| Formula | Symmetry | Case | Functional | Specific surface energy [J m-2] |
|---|---|---|---|---|
| orthorhombic FeGaO3(010) surface | Pna21, no. 33 | outermost layer O, subsurface a half layer of O and Fe | r²SCAN+U | 1.43 |
| W3Mo(101) surface | Immm, no. 71 | outermost layer a half layer of Mo, subsurface W | DFT (r2SCAN) | 3.92 |
| Sc4PdPt2(0001) surface | R-3m, no. 166 | outermost layer Sc, subsurface Pt | DFT (r2SCAN) | 1.09 |
| GaRhF6(01-12) surface | R-3, no. 148 | outermost layer F, subsurface 2 F | DFT (r2SCAN) | 0.81 |
| ilmenite-type CuVO3(10-11) surface | R-3, no. 148 | outermost layer O, subsurface Cu | DFT (r2SCAN) | 0.79 |
| Ag2GeSeS2(100) surface | Cmc21, no. 36 | outermost layer Ag, subsurface S | DFT (r2SCAN) | 0.19 |
| Ba8CuIn2 | C2/m | (100) surface, ending in half a plane of Cu over Ba | DFT (r2SCAN) | 0.38 |
| Ba3Al2S6(010) surface | C2/c, no. 15 | outermost layer Ba, subsurface 2 S | r²SCAN+rVV10 | 0.61 |